Calculated properties

[rev-vdW-DF2] the reaction SiH3N(C(CH3)(NCH3))(CH3)* → SiH2N(C(CH3)(NCH3))(CH3)* + H* on Ni/Si-terminated NiSi(010) (axes b < a < c) (remark: it probably has a faster way to split): Si-H distance in the transition state (breaking bond) = 2.09 Å, magnitude of the transition state's imaginary frequency (rigid slab) = 264 cm-1, net Bader charge on the adsorbate in the transition state = -1.23 e, zero-point correction to the forward barrier = -0.06 eV
[r2SCAN+rVV10] Ge(001)-(2×1):H surface, apart from the reacting sites, reaction C2H5* → H* + C2H4(g) (β-hydride elimination; the group's β H atom goes to the Ge atom that bore the alkyl) at the two atoms of one dimer (Ge-C2H5 and Ge-H), 2.56 nm² surface cell (remark: not checked against measurements; other bonds change too): reaction energy (to the separated products) = 2.74 eV, reaction energy (to the adsorbed products, before desorption) = 2.57 eV, desorption energy of the gaseous product = 0.16 eV
[HSE06 ΔSCF on r2SCAN geometries] amorphous In-Ga-Zn oxide (In:Ga:Zn = 1:1:4), Zn atom (with a share of the trapped electrons; neighbours O at 1.95, 2.03 and 2.05 Å; nearest metal Ga at 2.41 Å; 2.92 Å from the defect) at an O vacancy holding one H (charge -1; as H on metal; the missing O was bonded to 2 Ga and 2 Zn; nearest metals Zn at 1.3 Å, Ga at 1.9 Å, Ga at 2.4 Å, Zn at 2.5 Å and Zn at 2.9 Å) (remark: not checked against measurements; a learned potential made the glass; metals trap two of the electrons, and in HSE06 such forms are almost never as stable as charge +1; without the cell's charged background, about 0.2 eV higher per unit of positive charge): core-level Zn 2p binding-energy shift (relative to its element's mean in the defect-free film) = -0.15 eV
[r2SCAN ΔSCF on r2SCAN+rVV10 geometries] bare Si(100) p(2×2) surface with tilted dimers, C atom (in C6H18N3Ti; bonded to 3 H and N; C-N 1.44 Å; one of 5 alike) of the adsorbed product of the step Ti(NMe2)4 → Ti(NMe2)3* + NMe2*, adsorbed at a surface density of 0.85 × 10¹⁴ per cm² (remark: its lab check passed, but had no case like this; the product may have lower forms): core-level C 1s binding energy (from the vacuum level of the adsorbate-free surface, calibrated to one measured line) = 291.06 eV
[rev-vdW-DF2] reaction Cu(P(CH3)3)(Cp)* → Cu(Cp)* + P(CH3)3* on Al-terminated θ-CuAl2(001) precovered with 2.7 CH3CH(CH2)CH3 per nm², surface cell area 1.83 nm² (remark: this method missed its lab check on clean surfaces' barriers; the surface itself rearranges; the layer rearranges into a higher form than its reference, and a lower one may exist; the search may have missed a lower arrangement of the layer): energy of the transition state relative to the gas-phase reactant = -1.49 eV, energy of the transition state less that on the clean surface, both relative to the gas = -0.07 eV
[RPBE on r2SCAN geometries] purple gold (Fm-3m, no. 225), rhodium diffusion by exchange with a vacancy, Al-site substitutional–vacancy pair, vacancy also on the Al site (remark: not checked against measurements): solute-vacancy binding energy (positive if they attract) = 1.23 eV
[ωB97M-V//ωB97X-D3(BJ)] gaseous CrO2(OtBu), name: (tert-butoxo)dioxochromium (remark: not checked against measurements): adiabatic ionization energy = 9.63 eV
[TASK] arsenic vacancy near the interface of (110)-oriented In0.5Ga0.5As with Al2O3, 0.6 Å into the In0.5Ga0.5As from interface 1, the upper (110) face of In0.5Ga0.5As against Al2O3, at a site bonded to 1 Al + 2 Ga + 1 In (remark: one site in one model; includes a wider rearrangement of the stack; not converged with the cell's size; the same calculation in HSE06 missed its lab check): transition level above valence band of In0.5Ga0.5As (+1/-1) = 0.30 eV
[r2SCAN+rVV10] SiO2(101) (α-cristobalite, 4.9 single silanols/nm²), gain peak (mostly the O-H stretch of hydrogen-bonded OH bonded to Si; the lower in wavenumber of 2 such) in the infrared difference spectrum (after less before, reacting groups only, field normal to the surface, 20 cm-1 line width) of the step O-H* + Mo(NMe2)4 → O-Mo(NMe2)3* + HNMe2, cell area 1.6 nm² (remark: such values missed their lab check in r2SCAN+rVV10; the product may have lower forms): harmonic wavenumber = 3016 cm-1
[r2SCAN+rVV10] β-Si3N4(0001) with 6.0 NH2 and 6.0 NH per nm², band of the twist of NH2 bonded to Ru and Si (mixed with the rock of CH3 bonded to C; 2 modes per cell) at the reacting site after the step Ru(dmbd)(CO)3 → Ru(dmbd)(CO)2* + CO (dmbd = 2,3-dimethylbutadiene), 1.5 nm² cell (remark: such values missed their lab check in r2SCAN+rVV10; the product may have lower forms): harmonic wavenumber of the band's lowest mode = 1018 cm-1, harmonic wavenumber of the band's highest mode = 1022 cm-1
[r2SCAN meta-GGA] 3C-SiC (space group F-43m) with 1.56% of the Si atoms replaced by B (7.6×10²⁰ cm⁻³), neutral dopants arranged periodically, fixed undoped r2SCAN cell, without spin-orbit interaction (remark: not checked against measurements): number of free holes per dopant = 1
[DD-RSH-CAM] rhombohedral barium titanium oxide, gold-for-titanium substitution (AuTi): zero phonon line (electron capture at charge -1) = 2.70 eV, relaxation energy (electron capture at charge -1) = 1.75 eV, mean phonon energy (electron capture at charge -1) = 74 meV, lower bound on the Huang Rhys factor (electron capture at charge -1) = 23.6, classical barrier to nonradiative capture (electron capture at charge -1) = 0.13 eV, emission peak if radiative (electron capture at charge -1) = 0.95 eV
[rev-vdW-DF2//r2SCAN+rVV10] hydroxylated rutile SnO2(110), with 4.7 terminal OH and 4.7 bridging OH per nm², reaction O-InMe(dmp)* + H2O → O-In(OH)(dmp)* + CH4 (co-reactant's ligand exchange; following O-H* + InMe2(dmp) → O-InMe(dmp)* + CH4; the grafted In is bonded to two OH of the surface; dmp = 3-dimethylaminopropyl), 1.29 nm² cell (remark: not checked against measurements; sensitive to the slab's thickness): adsorption energy before reaction (negative if bound) = -0.68 eV, reaction energy (from the separated reactants to the separated products) = -0.85 eV, reaction energy (from the separated reactants to the adsorbed products, before desorption) = -1.04 eV, desorption energy of the gaseous product = 0.18 eV
[r2SCAN+rVV10] amorphous-phase WO3, reaction W-O + H2 → W-H + H-O of one molecule with one W-O bond, at one typical 1.83 Å bond of the attacked WO6 unit, leaving O shared by 2 W with a bond angle of 112°, transition-state values (remark: a learned potential made the glass; its cells are open ones, with large voids; reducing the cations instead may be far more favourable; the attacked bond doesn't fully break): imaginary wavenumber with the rest of the glass held still = 1287 cm-1, distance from the attacked W to the leaving O = 2.00 Å, distance from the attacked W to the molecule's attacking H = 1.89 Å, distance from the molecule's attacking H to the transferred H = 1.02 Å, distance from the leaving O to the transferred H = 1.22 Å
[r2SCAN ΔSCF on r2SCAN+rVV10 geometries] fluorinated monoclinic HfO2(-111) with a surface F density of 18.3 × 10¹⁴ cm⁻², F atom (bonded to Hf of the surface) of reacted SF4 (split into F3S (with no bond to the surface) and F (on Hf)), adsorbed at a surface density of 0.76 × 10¹⁴ per cm² (remark: its lab check passed, but had no case like this; the surface is metastable, as it has a lower form; other products may be lower): core-level F 1s binding energy (from the vacuum level of the adsorbate-free surface, calibrated to one measured line) = 691.49 eV
[harmonic transition-state theory on RPBE//rev-vdW-DF2] WF6* → WF5* + F* on I-precovered, Si-terminated tetragonal WSi2(112) (4.8 I/nm²), surface cell area 1.24 nm² (remark: the surface itself rearranges; the layer rearranges into a higher form than its reference, and a lower one may exist; the barrier may be far too high, as the top wasn't joined to the reactant; no saddle, as the path falls straight to the products; may be too fast, as any rise to the separated fragments isn't counted; the reactant is unbound in this method, so this means little): log10 of the forward rate constant in s⁻¹ (200 °C) = -5.3, log10 of the forward rate constant in s⁻¹ (300 °C) = -2.3, log10 of the forward rate constant in s⁻¹ (400 °C) = -0.2
[r2SCAN on HSE06 geometries] β-carborundum, molybdenum-for-silicon substitution (MoSi), 3C polytype, charge 0, spin 1, about Td symmetry, nucleus: Si with 4 C at 1.88 to 1.89 Å, 5.34 Å from the atom with the most spin, mean of 12 alike: net spin on the atom (in its Voronoi cell) = 0.001 electrons
[r2SCAN meta-GGA] amorphous In-Ga oxide (In:Ga = 2:1), In atom (with a share of the trapped electrons; neighbours O at 2.19, 2.22, 2.28 and 2.42 Å; nearest metal Ga at 2.94 Å; 1.74 Å from the defect) at an O vacancy (charge 0; the missing O was bonded to 3 In; nearest metals In at 1.7 Å, In at 2.0 Å, In at 2.2 Å, In at 3.2 Å and In at 3.3 Å) (remark: such values missed their lab check, which had only other elements; a learned potential made the glass): quadrupole coupling C_Q of ¹¹⁵In = -226 MHz, field-gradient asymmetry η = 0.72
[LAK on r2SCAN geometries] a-In-Zn-O (cation ratio In:Zn = 2:1), O atom (bonded to 3 In and 1 Zn; 3.75 Å from the defect) at interstitial H (charge -1; as a hydroxyl; nearest metals Zn at 2.2 Å, In at 2.3 Å, In at 2.4 Å, In at 2.6 Å and Zn at 2.7 Å) (remark: such values missed their lab check; a learned potential made the glass; it may ionize in a larger cell; metals trap two of the electrons, and in HSE06 such forms are almost never as stable as charge +1; includes a lasting rearrangement of the glass): quadrupole coupling C_Q of ¹⁷O = 1.89 MHz
[r2SCAN+rVV10] a single Au adatom on monolayer 1T-ZrS2 (remark: this method missed its lab check on metal adatoms; may depend on the cell and k-mesh): adsorption energy from the free atom (negative if bound) = -1.698 eV
[r2SCAN on r2SCAN+rVV10 geometries] hydroxylated α-Al2O3(0001), with 5.1 terminal OH and 5.1 bridging OH per nm², C atom (in C9H17N2Zr; bonded to 3 H and N; one of 4 alike) of the adsorbed product of the step O-H* + ZrCp(NMe2)3 → O-Zr(C5H5)(NMe2)2* + HNMe2, coverage 0.73 per nm² (remark: the product may have lower forms): Bader charge of C (ground state) = 0.41 e, Bader charge of C (with the core hole, counting its charge) = -0.75 e, adsorbate's gain of Bader electrons with the core hole (which overstates the charge transfer) = 0.07, range of the initial-state C 1s shifts over the like atoms (highest less lowest) = 0.32 eV
[rev-vdW-DF2] the reaction WOF4(g) + 2 NH3(g) → W(s) + N2(g) + H2O(g) + 4 HF(g) (remark: this method missed its lab check, putting depositions too far uphill): electronic reaction energy = 3.76 eV, reaction free energy with each gas at 1 bar (200 °C) = 1.64 eV, reaction free energy with each gas at 1 bar (300 °C) = 1.24 eV, reaction free energy with each gas at 1 bar (400 °C) = 0.84 eV
[DFT (PBEsol)] bare Ir(111), band of the skeletal bend at CH bonded to two C and Ru (mixed with the bend of CH bonded to two C and Ir; skeletal bend at Ru bonded to five C and three Ir; the higher in wavenumber of 2 such; 2 modes per cell) at the reacting site after the step RuCp2 → Ru(C5H5)* + C5H5*, 1.0 nm² cell (remark: not checked against measurements; the product may have lower forms): infrared intensity (per cell, field normal to the surface) = 6.6 km/mol
[r2SCAN meta-GGA] platinum dialuminide (Fm-3m, no. 225), cubic fluorite phase, isotropic in-plane tensile strain in (100), stress-free along the normal (remark: not checked against measurements; in r2SCAN an instability sets in before the peak): ideal biaxial strength (first peak of the true stress) = 23.8 GPa, engineering biaxial strain at the peak stress = 24 %, ratio of the ideal strength to the biaxial modulus = 0.147
[ωB97M-V/SMD//B3LYP-D4] aqueous-phase hydrolysis of the Si-O linkage by H3O⁺ in the Si(OH)F2-OSiH3 cluster representing SiO2, 1 extra explicit H2O, etchant concentration 1 mol/L, stepwise via adduct (remark: this method missed its lab check; the change with temperature is unreliable; with so few waters the barrier may be far off): Gibbs energy barrier at 80 °C (largest rise from the reactants or any minimum reached first) = 111.5 kJ/mol, log10 of the Eyring rate per bond in s⁻¹ (80 °C, 1 mol/L of etchant) = -3.6, Gibbs energy barrier at 160 °C (largest rise from the reactants or any minimum reached first) = 124.9 kJ/mol, log10 of the Eyring rate per bond in s⁻¹ (160 °C, 1 mol/L of etchant) = -2.1
[transition-state theory on HSE06-D3(BJ)//r2SCAN+rVV10] clean AlN(10-10), reaction SiH4(g) → SiH3* + H* (dissociative adsorption; SiH3 goes to the Al atom and H to the N atom) at two top atoms that face each other across a trough (bare Al and bare N), 1.23 nm² cell (remark: r2SCAN+rVV10 missed its lab check on barriers): log10 of the rate of crossing the barrier in s⁻¹ (from the gas at 1 Torr, per free site, 1100 °C) = 3.8, log10 of the rate of crossing the barrier in s⁻¹ (from the gas at 1 Torr, per free site, 1350 °C) = 3.8, log10 of the rate of crossing the barrier in s⁻¹ (from the gas at 1 Torr, per free site, 1600 °C) = 3.9, log10 of the rate constant of crossing the barrier in s⁻¹ (from the adsorbed state, 1100 °C) = 10.6, log10 of the rate constant of crossing the barrier in s⁻¹ (from the adsorbed state, 1350 °C) = 10.9, log10 of the rate constant of crossing the barrier in s⁻¹ (from the adsorbed state, 1600 °C) = 11.1
[a mean-field microkinetic model on RPBE//rev-vdW-DF2 (worse than guessing on published processes)] thermally activated ALD of IrAl by successive exposure of the mixed aluminum/iridium-terminated IrAl(110) surface to Ir(CH2CHCH2)3, Al(N(CH3)2)3 and H2, doses: 10 Pa for 2 s then 100 Pa for 10 s then 100 Pa for 10 s, with 5 s purges (remark: this model missed its lab check; the model has no sink for the precursor's carbon, so any that stays limits growth; no growth of IrAl, with solid AlN favoured; that may be false, as this functional puts deposition too far uphill; not yet steady): net Al growth per cycle (400 °C) = 0.014 atoms/nm²
[DFT-LDA] NbOI2-type phase of monolayer NbOI2, -1% biaxial strain, nonpolar reference structure in the polar cell (remark: not checked against measurements; it has no polar well): energy relative to the polar form = 0.0 meV per 8-atom cell
[HSE06 on r2SCAN geometries] diamond (Fd-3m structure) in which bismuth substitutes for 3.12% of the carbon atoms (5.5×10²¹ impurities per cubic centimeter), neutral dopants arranged periodically, fixed undoped r2SCAN cell, without spin-orbit interaction (remark: this method missed its lab check; dopant states pin the Fermi level, so the carrier count is an estimate): optical effective mass (undoped host with as many electrons in rigid bands) = 0.387 m_e, unscreened plasma energy (undoped host with as many electrons in rigid bands) = 1.47 eV
[HSE06 on r2SCAN geometries] low-density a-InGaZnO4 (ρ = 4.75 g/cm³), H atom (of a hydroxyl; nearest O at 0.967 and 2.42 Å; its O has Ga at 1.88 Å (which has 4 O), In at 2.14 Å (4 O)) at two interstitial H from a split H2 (charge 0; as one H on metal and a hydroxyl; the metals nearest to either H are Zn at 1.9 Å, In at 1.9 Å, Ga at 2.4 Å, In at 2.5 Å and Zn at 3.2 Å) (remark: such values missed their lab check, which had only other elements; a learned potential made the glass): quadrupole coupling C_Q of ²H = 0.298 MHz, field-gradient asymmetry η = 0.10
[r2SCAN+rVV10] amorphous hydrogenated silicon-rich nitride (SiN:H) with 13 atomic percent hydrogen (simulation cell Si52N56H16), reaction Si-H + HBr → Si-Br + H2 of one molecule with one Si-H bond, at one 1.5 Å bond picked for a low transition state and for a low product, with the attacked Si bonded to 1 H, 2 N and 1 Si, and the leaving H to 1 Si (remark: barely checked against measurements; the glass is a bond-switching model; probably about 0.2 eV too low, to judge by coupled cluster on molecules): transition-state energy (relative to the free gas and the empty glass) = -0.03 eV, activation barrier (from the molecule's lowest state beside the bond) = 0.30 eV
[RPBE//rev-vdW-DF2] CHCHCHCHCHC* → CHCCHCHCHC* + H* on Pt(111) (remark: not checked against measurements): reaction energy (each species adsorbed separately) = -0.43 eV